DFT results

At the r²SCAN level, Zr4Os2N (Fd-3m) shows a shear elastic modulus of 97 GPa and a modulus of elasticity of 252 GPa.
At the r²SCAN level, orthorhombic In2AuY (Cmcm) shows an enthalpy of formation of -0.6 eV per atom.
At the GGA-PBEsol level, tetragonal TiHf4N4 (I4/m) shows a mass density of 12.34 g/cc, an energy relative to competing phases of 34 meV/atom and a DOS(EF) of 0.51 per eV per atom.
At the r²SCAN level, tetragonal ZrCu4Te4 (I-42m) shows a total magnetic moment per atom of 0.0 μB per atom.
According to r²SCAN, NaCu3S3 (R-3) has a K0 of 46 GPa.
At the a model fitted to full electron-phonon transport (PBEsol, on bands fitted to HSE06's) level, CdAlAsSe (R3m) (carriers: electrons) shows a highest direction-averaged electron power factor (PF), modelled by a fit to full matrix elements of 8.1 μW/(cm K²).
At the r²SCAN level, hexagonal Sc5Si3 (P6_3/mcm) shows an electrical resistivity of a square nanowire 8 nm wide at 300 K (r2SCAN) of 122.7 μΩ-cm.
At the r2SCAN with the gap of HSE06, with independent particles level, orthorhombic Sr3As4 (Fdd2) shows a maximum principal index of refraction at λ = 1310 nm of 3.68.
According to r2SCAN+rVV10, orthorhombic BaSi6N8 (Imm2) has a total magnetic moment per atom of 0.0 μB per atom.
At the r²SCAN level, orthorhombic Lu2EuO4 (Pnma) shows an average volume per atom of 14 Å³/atom.
According to r²SCAN, triclinic InZn3AgS5 (P1) has an enthalpy of formation of -0.8 eV per atom.
According to r2SCAN+rVV10, HgGeTe (P3m1) has a transport spin polarisation Pt (negative for minority spin) of 0.00 %, a √⟨v_F²⟩ of 7.87 10⁵ m/s, a minimum plasma frequency over all directions of 3.39 eV, a ρλ figure of merit of 31.9 10⁻¹⁶ Ω m², a ρ0λ along the optimal transport axis of 28.6 10⁻¹⁶ Ω m² and a resistivity–mean free path product along the least favorable axis of 33.8 10⁻¹⁶ Ω m².